DFT-r2SCAN gives an O atom (bonded to 3 Ga; 3.64 Å from the defect) at interstitial H (charge -1; as a hydroxyl; nearest metals Ga at 2.5 Å, Ga at 2.5 Å, Ga at 2.6 Å, Ga at 2.6 Å and Ga at 3.0 Å) in amorphous ternary oxide containing indium and gallium in a mole ratio of 1 to 5 (remark: not checked against measurements; a learned potential made the glass; metals trap two of the electrons, and in HSE06 such forms are almost never as stable as charge +1; without the cell's charged background, about 0.2 eV higher per unit of positive charge; with the core hole its sign may differ) an initial-state O 1s binding-energy shift (relative to its element's mean in the defect-free film) of -0.27 eV and an initial-state O 1s binding-energy shift (relative to the same atom without the defect) of 0.01 eV.